Simulation summary

| Compound | Space group | Case | Theory | Remark | Result |
|---|---|---|---|---|---|
| C | #227 | Al–C defect pair (Al_{C}–Cᵢ), charge -2, Cs symmetry | PBEsol at r2SCAN's lattice | the defect has a further local mode, which wasn't calculated | length of the defect's shortest C-C bond 1.327 angstrom |
| 4H-SiC | - | S–C defect pair (S_{C}–Cᵢ), 4H polytype, charge +1, C1 symmetry | PBEsol at r2SCAN's lattice | - | length of the defect's C-C bond 1.413 angstrom |
| ordered Hf₀.₅Zr₀.₅O₂ | #7 | C–C defect pair (C_{O}–C_{O}), polar orthorhombic phase, Hf and Zr in alternate (001) planes, charge +4, at a 4-fold site of O, C1 symmetry | r²SCAN | the structure may be metastable in r2SCAN | length of the defect's C-C bond 1.343 angstrom; net spin magnetic moment 0 μ_B |